Simulation summary

When O24 Ti1 V15 (space group P1, #1) is calculated with r2SCAN+U shifted to the HSE06 gap, the long-wavelength refractive index is 2.75, the ε_inf is 7.57, the RI at 589 nm is 2.90, the birefringence in the long-wavelength limit is 0.222, the birefringence Δn at 589 nm is 0.708 and the photon energy hν at the 1 per micron onset of direct absorption is 1.24 eV.

We ran HSE06 hybrid DFT on Cs3Sc3ZrS8 (space group R-3m) and found that its calculated band gap is 2.30 eV.

When Al1 Co2 Nd2 (space group Immm, #71) is calculated with r2SCAN meta-GGA, the volume-specific absorption cross-section σ_abs/V of a small sphere in H₂O (400–700 nm) is 16 μm²/μm³ and the volume-specific absorption cross-section σ_abs/V of a small sphere in H₂O (700–1350 nm) is 4.6 μm²/μm³.

When Li2 Pa1 Se6 Y2 (space group C2/m, #12) is calculated with r2SCAN+rVV10, the electron effective mass m* is 0.70 mₑ.